{"formula": "V-doped 4H-SiC (P6₃mc, 1.3×10²¹ cm⁻³, 2.78% of Si sites substituted)", "case": "periodic array of neutral dopants, site beside 4 C (quasi-cubic), at the undoped r2SCAN lattice, site symmetry m, no spin-orbit coupling", "xc": "HSE06 on r2SCAN geometries", "remark": "not checked against measurements; another form is close in energy, and other methods may prefer it; other states lie between the host-like edges", "theoretical change in the band gap on doping (between the host-like band edges) [eV]": 0.012, "theoretical gap between the doped cell's filled and empty bands (at the sampled k-points) [eV]": 2.247}
{"formula": "2H-MoTe2 (P63/mmc) substitutionally doped with niobium to 5.4×10²⁰ cm⁻³ (4.17% of the molybdenum sites)", "case": "bulk layered crystal, periodic array of neutral dopants, at the undoped r2SCAN+rVV10 lattice, no spin-orbit coupling", "xc": "r2SCAN on r2SCAN+rVV10 geometries", "remark": "the same calculation in HSE06 missed its lab check", "theoretical change in the band gap on doping (between the host-like band edges) [eV]": -0.022}
{"formula": "GaP (F-43m) with O on 6.25% of the P sites (1.5×10²¹ cm⁻³)", "case": "periodic array of neutral dopants, at the undoped r2SCAN lattice, no spin-orbit coupling", "xc": "LAK on r2SCAN geometries", "remark": "not checked against measurements", "theoretical change in the band gap on doping (between the host-like band edges) [eV]": 0.242}
{"formula": "cubic BN (F-43m) with C on 3.12% of the N sites (2.7×10²¹ cm⁻³)", "case": "periodic array of neutral dopants, at the undoped r2SCAN lattice, site symmetry -43m, no spin-orbit coupling", "xc": "r²SCAN", "remark": "the same calculation in HSE06 missed its lab check; another form is close in energy, and other methods may prefer it", "theoretical change in the band gap on doping (between the host-like band edges) [eV]": -0.243}
{"formula": "InGaZnO4 (R3m) containing 1.4×10²¹ cm⁻³ of S_O defects (2.78% of O sites)", "case": "crystal with Ga and Zn in separate layers, periodic array of neutral dopants, site beside 1 Ga and 3 Zn, at the undoped r2SCAN lattice, site symmetry m, no spin-orbit coupling", "xc": "TASK on r2SCAN geometries", "remark": "the same calculation in HSE06 missed its lab check; another form is close in energy, and other methods may prefer it", "theoretical change in the band gap on doping (between the host-like band edges) [eV]": -0.160}
{"formula": "HfS2 (P-3m1) with 2.08% of the Hf sites occupied by V (3.1×10²⁰ cm⁻³)", "case": "bulk layered crystal, periodic array of neutral dopants, at the undoped r2SCAN+rVV10 lattice, no spin-orbit coupling", "xc": "TASK on r2SCAN+rVV10 geometries", "remark": "not checked against measurements; other states lie between the host-like edges", "theoretical change in the band gap on doping (between the host-like band edges) [eV]": 0.012}
{"formula": "Si_B-doped cubic BN (F-43m) at 3.12% B-site occupancy (2.7×10^21 cm^-3)", "case": "periodic array of neutral dopants, at the undoped r2SCAN lattice, no spin-orbit coupling", "xc": "LAK on r2SCAN geometries", "remark": "the same calculation in HSE06 missed its lab check", "theoretical change in the band gap on doping (between the host-like band edges) [eV]": -0.224}
{"formula": "InAs (space group F-43m) doped with 5.6×10²⁰ cm⁻³ Sc occupying 3.12% of the In sublattice", "case": "periodic array of neutral dopants, at the undoped r2SCAN+rVV10 lattice, no spin-orbit coupling", "xc": "r²SCAN", "remark": "the same calculation in HSE06 missed its lab check", "theoretical change in the band gap on doping (between the host-like band edges) [eV]": 0.171}
{"formula": "Ca-doped InAs (F-43m, 6.25% of In sites substituted, 1.1×10²¹ cm⁻³)", "case": "periodic array of neutral dopants, at the undoped r2SCAN+rVV10 lattice, no spin-orbit coupling", "xc": "r²SCAN", "remark": "the same calculation in HSE06 missed its lab check", "theoretical change in the band gap on doping (between the host-like band edges) [eV]": 0.254}
{"formula": "Zn2SnO4 (P4122) with Hf on 6.25% of the Sn sites (7.7×10²⁰ cm⁻³)", "case": "periodic array of neutral dopants, at the undoped r2SCAN lattice, no spin-orbit coupling", "xc": "TASK on r2SCAN geometries", "remark": "the same calculation in HSE06 missed its lab check", "theoretical change in the band gap on doping (between the host-like band edges) [eV]": 0.084}
{"formula": "4H-SiC (P63mc) doped with 7.6×10²⁰ cm⁻³ Mg (1.56% of the C sublattice)", "case": "periodic array of neutral dopants, site beside 4 Si (hexagonal), at the undoped r2SCAN lattice, site symmetry m, no spin-orbit coupling", "xc": "TASK on r2SCAN geometries", "remark": "not checked against measurements; another form is close in energy, and other methods may prefer it; other states lie between the host-like edges", "theoretical change in the band gap on doping (between the host-like band edges) [eV]": 0.186}
{"formula": "Y_Sr-doped cubic SrTiO3 (Pm-3m) at 6.25% Sr-site occupancy (1.0×10^21 cm^-3)", "case": "periodic array of neutral dopants, at the undoped r2SCAN lattice, no spin-orbit coupling", "xc": "HSE06 on r2SCAN geometries", "remark": "this method missed its lab check; forms that distort the whole host were lower", "theoretical change in the band gap on doping (between the host-like band edges) [eV]": 0.070}
{"formula": "InGaZnO4 (R3m) containing 1.4×10²¹ cm⁻³ of Sr_Zn defects (11.1% of Zn sites)", "case": "crystal with Ga and Zn in separate layers, periodic array of neutral dopants, at the undoped r2SCAN lattice, no spin-orbit coupling", "xc": "HSE06 on r2SCAN geometries", "remark": "this method missed its lab check", "theoretical change in the band gap on doping (between the host-like band edges) [eV]": 0.144}
{"formula": "2H-WSe2 (P63/mmc) with Br on 1% of the Se sites (3.2×10²⁰ cm⁻³)", "case": "bulk layered crystal, periodic array of neutral dopants, at the undoped r2SCAN+rVV10 lattice, no spin-orbit coupling", "xc": "r2SCAN on r2SCAN+rVV10 geometries", "remark": "the same calculation in HSE06 missed its lab check", "theoretical change in the band gap on doping (between the host-like band edges) [eV]": -0.036}
{"formula": "InGaZnO4 (space group R3m) with 4% Sb substitution on the Zn sublattice (4.9×10²⁰ cm⁻³)", "case": "crystal with Ga and Zn in separate layers, periodic array of neutral dopants, at the undoped r2SCAN lattice, site symmetry m, no spin-orbit coupling", "xc": "r²SCAN", "remark": "the same calculation in HSE06 missed its lab check", "theoretical change in the band gap on doping (between the host-like band edges) [eV]": 0.298}
{"formula": "substitutionally Cl-doped w-CdSe (P6_3mc), Cl on 6.25% of the Se sites, 1.1×10²¹ cm⁻³", "case": "periodic array of neutral dopants, at the undoped r2SCAN+rVV10 lattice, no spin-orbit coupling", "xc": "TASK on r2SCAN geometries", "remark": "the same calculation in HSE06 missed its lab check", "theoretical change in the band gap on doping (between the host-like band edges) [eV]": -0.134}
{"formula": "Y_Sr-doped cubic SrTiO3 (Pm-3m) at 12.5% Sr-site occupancy (2.1×10^21 cm^-3)", "case": "periodic array of neutral dopants, at the undoped r2SCAN lattice, no spin-orbit coupling", "xc": "r²SCAN", "remark": "the same calculation in HSE06 missed its lab check; forms that distort the whole host were lower", "theoretical change in the band gap on doping (between the host-like band edges) [eV]": 0.203}
{"formula": "lanthanum-doped β-Ga2O3 (C2/m) at a doping level of 6.3×10²⁰ cm⁻³ (1.67% of the gallium sites)", "case": "periodic array of neutral dopants, site beside 6 O, at the undoped r2SCAN lattice, no spin-orbit coupling", "xc": "r²SCAN", "remark": "the same calculation in HSE06 missed its lab check; other states lie between the host-like edges", "theoretical change in the band gap on doping (between the host-like band edges) [eV]": 0.072}
{"formula": "Zn2SnO4 (P4122) with Cl replacing 3.12% of the O atoms, i.e. 1.5×10²¹ Cl atoms per cm³", "case": "periodic array of neutral dopants, site beside 3 Zn and 1 Sn, at the undoped r2SCAN lattice, site symmetry 1, no spin-orbit coupling", "xc": "r²SCAN", "remark": "the same calculation in HSE06 missed its lab check", "theoretical change in the band gap on doping (between the host-like band edges) [eV]": 0.043}
{"formula": "InSb (space group F-43m) doped with 4.5×10²⁰ cm⁻³ Cd occupying 3.12% of the In sublattice", "case": "periodic array of neutral dopants, at the undoped r2SCAN+rVV10 lattice, no spin-orbit coupling", "xc": "HSE06 on r2SCAN geometries", "remark": "this method missed its lab check", "theoretical change in the band gap on doping (between the host-like band edges) [eV]": -0.008}
{"formula": "SiC (polytype 3C, space group F-43m, dopant O, Si-site dopant occupancy 6.25%, concentration 3.0×10²¹ cm⁻³)", "case": "periodic array of neutral dopants, at the undoped r2SCAN lattice, site symmetry mm2, no spin-orbit coupling", "xc": "LAK on r2SCAN geometries", "remark": "not checked against measurements; other states lie between the host-like edges", "theoretical change in the band gap on doping (between the host-like band edges) [eV]": 0.413}
{"formula": "Zn2SnO4 (P4122) with Ga replacing 6.25% of the Zn atoms, i.e. 1.5×10²¹ Ga atoms per cm³", "case": "periodic array of neutral dopants, site beside 6 O, at the undoped r2SCAN lattice, site symmetry 2, no spin-orbit coupling", "xc": "HSE06 on r2SCAN geometries", "remark": "this method missed its lab check; another form is close in energy, and other methods may prefer it", "theoretical change in the band gap on doping (between the host-like band edges) [eV]": -0.187}
{"formula": "4H-SiC (P63mc) doped with 3.8×10²⁰ cm⁻³ Te (0.781% of the C sublattice)", "case": "periodic array of neutral dopants, site beside 4 Si (hexagonal), at the undoped r2SCAN lattice, site symmetry m, no spin-orbit coupling", "xc": "LAK on r2SCAN geometries", "remark": "not checked against measurements; another form is close in energy, and other methods may prefer it; other states lie between the host-like edges", "theoretical change in the band gap on doping (between the host-like band edges) [eV]": -0.004}
{"formula": "γ-InSe (R3m) with 3.12 % of the In atoms substituted by Zn, i.e. 5.3×10²⁰ Zn per cm³", "case": "bulk layered crystal, periodic array of neutral dopants, site beside 3 Se and 1 In (in its layer's lower half, along z), at the undoped r2SCAN+rVV10 lattice, site symmetry 3m, no spin-orbit coupling", "xc": "LAK on r2SCAN+rVV10 geometries", "remark": "the same calculation in HSE06 missed its lab check; another form is close in energy, and other methods may prefer it", "theoretical change in the band gap on doping (between the host-like band edges) [eV]": -0.051}
{"formula": "Nb_Ti-doped cubic SrTiO3 (Pm-3m) at 6.25% Ti-site occupancy (1.0×10^21 cm^-3)", "case": "periodic array of neutral dopants, at the undoped r2SCAN lattice, no spin-orbit coupling", "xc": "HSE06 on r2SCAN geometries", "remark": "this method missed its lab check; forms that distort the whole host were lower", "theoretical change in the band gap on doping (between the host-like band edges) [eV]": 0.051}
{"formula": "2H-MoTe2 (P63/mmc) with As on 1% of the Te sites (2.6×10²⁰ cm⁻³)", "case": "bulk layered crystal, periodic array of neutral dopants, at the undoped r2SCAN+rVV10 lattice, no spin-orbit coupling", "xc": "LAK on r2SCAN+rVV10 geometries", "remark": "the same calculation in HSE06 missed its lab check", "theoretical change in the band gap on doping (between the host-like band edges) [eV]": -0.051}
{"formula": "AlAs (F-43m) with C on 6.25% of the Al sites (1.4×10²¹ cm⁻³)", "case": "periodic array of neutral dopants, at the undoped r2SCAN lattice, no spin-orbit coupling", "xc": "TASK on r2SCAN geometries", "remark": "not checked against measurements", "theoretical change in the band gap on doping (between the host-like band edges) [eV]": -0.115}
{"formula": "cubic SrTiO3 (Pm-3m) with Si on 6.25% of the Ti sites (1.0×10²¹ cm⁻³)", "case": "periodic array of neutral dopants, at the undoped r2SCAN lattice, no spin-orbit coupling", "xc": "LAK on r2SCAN geometries", "remark": "the same calculation in HSE06 missed its lab check", "theoretical change in the band gap on doping (between the host-like band edges) [eV]": -0.038}
{"formula": "hexagonal GaN (P63mc) with B substituting for 2.78% of the Ga atoms (1.2×10²¹ cm⁻³)", "case": "periodic array of neutral dopants, at the undoped r2SCAN lattice, no spin-orbit coupling", "xc": "HSE06 on r2SCAN geometries", "remark": "this method missed its lab check", "theoretical change in the band gap on doping (between the host-like band edges) [eV]": -0.061}
{"formula": "4H-SiC (P63mc) doped with 3.8×10²⁰ cm⁻³ N (0.781% of the Si sublattice)", "case": "periodic array of neutral dopants, site beside 4 C (quasi-cubic), at the undoped r2SCAN lattice, site symmetry m, no spin-orbit coupling", "xc": "r²SCAN", "remark": "not checked against measurements; another form is close in energy, and other methods may prefer it; other states lie between the host-like edges", "theoretical change in the band gap on doping (between the host-like band edges) [eV]": 0.012}
{"formula": "S-doped In2O3 (Ia-3, 9.5×10²⁰ cm⁻³, 2.08% of O sites substituted)", "case": "periodic array of neutral dopants, at the undoped r2SCAN lattice, no spin-orbit coupling", "xc": "HSE06 on r2SCAN geometries", "remark": "this method missed its lab check; other states lie between the host-like edges", "theoretical change in the band gap on doping (between the host-like band edges) [eV]": 0.079}
{"formula": "cubic BN (F-43m) with Ge on 6.25% of the B sites (5.3×10²¹ cm⁻³)", "case": "periodic array of neutral dopants, at the undoped r2SCAN lattice, no spin-orbit coupling", "xc": "LAK on r2SCAN geometries", "remark": "the same calculation in HSE06 missed its lab check", "theoretical change in the band gap on doping (between the host-like band edges) [eV]": -0.363}